At the BLYP level, a substitutional bismuth impurity at the phosphorus site (BiP) in chalcopyrite-type CuPN$_{2}$ (substitution level 1/8) (remark: doubtful: it includes the strain energy of another functional's geometry) shows a substitutional energy of 5.71 eV.

At the r2SCAN+D3(BJ)-ATM+SOC level, a substitutional arsenic impurity at the silicon site (AsSi) (10-fold site) in orthorhombic MoSi$_{2}$ (Pnma) (substitution level 1/16) shows a substitutional energy of 0.66 eV.

At the HSE06 level, B substituting for C in Mo2PtC (P-3m1) (1 in 9) shows a substitutional energy of -0.23 eV.

At the vdW-DF-cx level, Ni substituting for Fe in FeAuZn (P4/nmm) (1 in 8) (remark: doubtful: it includes the strain energy of another functional's geometry) shows a substitutional energy of -0.44 eV.

According to PET-OMAD-S (machine-learned potential), a substitutional zinc impurity at the aluminum site (ZnAl) (15-fold site) in trigonal Nb$_{3}$CrAl$_{2}$C$_{2}$ (P3m1) (substitution level 1/8) has a substitutional energy of 0.67 eV.

At the LDA level, a substitutional tin impurity at the arsenic site (SnAs) in orthorhombic ScAsS$_{3}$ (Pnma) (substitution level 1/8) (remark: doubtful: it includes the strain energy of another functional's geometry) shows a substitutional energy of -0.31 eV.

At the SCAN+rVV10 level, a substitutional tantalum impurity at the palladium site (TaPd) in L12 PdCu$_{3}$ (substitution level 1/8) (remark: doubtful: it includes the strain energy of another functional's geometry) shows a substitutional energy of 1.41 eV.

At the SevenNet-0 (machine-learned potential) level, a substitutional bromine impurity at the sulfur site (BrS) (site 1 of 3) in wurtzstannite Cu$_{2}$ZnSnS$_{4}$ (substitution level 1/16) shows a substitutional energy of 0.11 eV.

According to GGA-PBEsol, Ge substituting for Bi in Bi6MoO12 (R-3) (1 in 18) has a substitutional energy of 0.02 eV.

At the GGA-PBEsol level, a substitutional phosphorus impurity at the sulfur site (PS) in rhombohedral Pb$_{4}$SnSSe$_{4}$ (R3m) (substitution level 1/4) (remark: doubtful) shows a substitutional energy of 1.36 eV.

According to PET-OMat-S (machine-learned potential), a substitutional calcium impurity at the hafnium site (CaHf) in orthorhombic HfO$_{2}$ (Pca2$_{1}$) (substitution level 1/8) has a substitutional energy of 6.19 eV.

According to AM05, Al substituting for Zn (site 3 of 3) in CdHg4Zn3S8 (P3m1) (1 in 9) (remark: doubtful: it includes the strain energy of another functional's geometry) has a substitutional energy of 0.13 eV.

According to HSE06, a substitutional platinum impurity at the silver site (PtAg) (13-fold site) in rhombohedral BaMg$_{2}$Ag$_{4}$Zn (R-3m) (substitution level 1/16) has a substitutional energy of -1.30 eV.

According to GGA-PBEsol, a substitutional aluminum impurity at the zinc site (AlZn) in rhombohedral CaZn (R-3m) (substitution level 1/14) has a substitutional energy of 0.04 eV.

According to vdW-DF2, Te substituting for P (site 1 of 5) in BeP2 (C2/c) (1 in 16) (remark: doubtful: it includes the strain energy of another functional's geometry) has a substitutional energy of 2.16 eV.

According to HSE06, As_Se (site 1 of 2) in Cu2HgSnSSe3 (Cm, monoclinic) (substituted fraction x = 1/12) (remark: doubtful: it includes the strain energy of another functional's geometry) has a substitutional energy of 1.30 eV.

According to r2SCAN+rVV10, a substitutional sulfur impurity at the nitrogen site (SN) in rhombohedral Hf$_{3}$Zr$_{2}$C$_{4}$N (R-3m) (substitution level 1/4) has a substitutional energy of 1.72 eV.

At the HSE06 level, a substitutional calcium impurity at the zinc site (CaZn) in 2H-ZnSe (substitution level 1/24) shows a substitutional energy of -1.63 eV.

At the r²SCAN level, Ru substituting for Ir in BaIrO5 (P-1) (1 in 4) (remark: doubtful) shows a substitutional energy of -0.98 eV.

At the LDA level, a substitutional silver impurity at the molybdenum site (AgMo) (site 2 of 2) in hexagonal MoN (P6$_{3}$/mmc) (substitution level 1/16) (remark: doubtful: it includes the strain energy of another functional's geometry) shows a substitutional energy of 4.48 eV.

At the LDA level, a substitutional antimony impurity at the molybdenum site (SbMo) in monoclinic ordered W$_{0.5}$Mo$_{0.5}$STe (P2$_{1}$/m) (substitution level 1/4) (remark: doubtful: it includes the strain energy of another functional's geometry) shows a substitutional energy of 3.73 eV.

At the r²SCAN level, a substitutional platinum impurity at the titanium site (PtTi) in 1T-TiS$_{2}$ (substitution level 1/9) (remark: doubtful: it includes the strain energy of another functional's geometry) shows a substitutional energy of 3.71 eV.

According to r2SCAN+SOC, Cl substituting for Se in Cu2HgSiSe2Te2 (C2) (1 in 8) (remark: doubtful: it includes the strain energy of another functional's geometry) has a substitutional energy of 0.42 eV.

According to LDA, a substitutional selenium impurity at the sulfur site (SeS) (site 1 of 2) in rhombohedral TaS$_{2}$H (R3m) (substitution level 1/14) (remark: doubtful: it includes the strain energy of another functional's geometry) has a substitutional energy of 0.47 eV.

At the optB88-vdW level, Si substituting for Ti in Ti3InN (Pm-3m) (1 in 24) (remark: doubtful: it includes the strain energy of another functional's geometry) shows a substitutional energy of 2.87 eV.

At the GGA-PBEsol level, a substitutional tungsten impurity at the vanadium site (W$_{\mathrm{V}}$) in tetragonal ZrVAg (P4/nmm) (substitution level 1/8) shows a substitutional energy of -0.05 eV.

According to HSE06, a substitutional chlorine impurity at the selenium site (ClSe) (4-fold site) in orthorhombic BaScCuSe$_{3}$ (Cmcm) (substitution level 1/18) has a substitutional energy of 0.69 eV.

According to rVV10, a substitutional iron impurity at the lead site (FePb) in α-PbO$_{2}$ (Pbcn) (substitution level 1/8) (remark: doubtful: it includes the strain energy of another functional's geometry) has a substitutional energy of -0.43 eV.

At the GGA-PBEsol level, a substitutional silicon impurity at the phosphorus site (SiP) in a sheet of RhPCl$_{2}$ (substitution level 1/9) shows a substitutional energy of 0.96 eV.

At the r2SCAN+D3(BJ)-ATM level, a substitutional calcium impurity at the strontium site (CaSr) in monoclinic SrBi$_{2}$O$_{4}$ (C2/m) (substitution level 1/4) shows a substitutional energy of 0.09 eV.

According to rVV10, a substitutional indium impurity at the tin site (InSn) (site 2 of 3) in monoclinic HfSn$_{3}$S$_{8}$ (Pm) (substitution level 1/6) has a substitutional energy of 0.45 eV.

According to r2SCAN+SOC, a substitutional lead impurity at the indium site (PbIn) in tetragonal Ca$_{2}$PdIn (P4/mmm) (substitution level 1/8) (remark: doubtful: it includes the strain energy of another functional's geometry) has a substitutional energy of -0.28 eV.